First-principles data

crystal; symmetry; case; theory; remark; DD-RSH-CAM ionization potential [eV]; electron affinity χ calculated with DD-RSH-CAM [eV]
pyroxene-type BiGaO3 (010); -; -; DD-RSH-CAM, as a correction to r2SCAN+rVV10; about 1.7 eV more on a face of like energy; 5.87; 2.05
delta′-SrSiO3 (100); P21/c; -; DD-RSH-CAM, as a correction to r2SCAN; about 1.6 eV less on a face of like energy; 9.60; 0.84
cubic NaPF6 (100); Fm-3m; -; DD-RSH-CAM, as a correction to r2SCAN+rVV10; -; 15.39; -0.55
hexagonal InGaO3 (10-10); P63/mmc; -; DD-RSH-CAM, as a correction to r2SCAN+rVV10; -; 8.17; 3.48
orthorhombic Nb3Sb5O15 (100); Pnc2; -; DD-RSH-CAM, as a correction to r2SCAN+rVV10; the crystal distorts in a learned potential; 4.92; 1.53
α-BaZr(PO4)2; C2/m; (11-2) surface; DD-RSH-CAM, as a correction to r2SCAN+rVV10; -; 10.38; 1.68
monoclinic InGa3N4 (10-1); Cm; -; DD-RSH-CAM, as a correction to r2SCAN; -; 6.23; 3.78
orthorhombic ScAlN2 (110); Pmc21; -; DD-RSH-CAM, as a correction to r2SCAN; -; 5.43; 0.73